r²SCAN+rVV10 predicts that TlSbSe₂ [P6₃mc, hexagonal] has a net moment of 0.00 μB/atom.

rev-vdW-DF2 gives Ba₅Sb₂Te₅F₆ [Cm, monoclinic] a net moment of 0.00 μB/atom.

r²SCAN predicts that CaMnZnP2 [P21/m] has a net moment of 0.00 μB/atom.

GGA-PBEsol predicts that AgSe₂ [Pnnm, orthorhombic] has a net moment of 0.00 μB/atom.

r²SCAN+rVV10 gives Na₅O₂Cl [I4/mcm, tetragonal] a net moment of 0.00 μB/atom.

r²SCAN+rVV10 gives LiC₅O₄N₂H₃·H₂O [P1, triclinic] a net moment of 0.00 μB/atom.

r²SCAN gives MoNiP [P6̄2m, hexagonal] a net moment of 0.00 μB/atom.

r²SCAN gives Pr₂Ti₂O₅S₂ [I4/mmm, tetragonal] (remark: 4f moments left out) a net moment of 0.00 μB/atom.

r²SCAN predicts that Na₂Ra [I4/mmm, tetragonal] has a net moment of 0.00 μB/atom.

r²SCAN gives YbIrIn5 [P4/mmm] a net moment of 0.00 μB/atom.

r²SCAN gives NaMg(HCO2)3 [P213] a net moment of 0.00 μB/atom.

r²SCAN+U gives KCoO₂ [R3̄m, rhombohedral] a net moment of 0.00 μB/atom.

rev-vdW-DF2 predicts that PI3 [P31m] has a net moment of 0.00 μB/atom.

r²SCAN predicts that aluminate sodalite Cd₄Al₆O₁₂S has a net moment of 0.00 μB/atom.

r²SCAN gives YIn₆P₇S₂₈ [I4̄, tetragonal] a net moment of 0.00 μB/atom.

GGA-PBE predicts that ThAsH [P4/nmm, tetragonal] has a net moment of 0.00 μB/atom.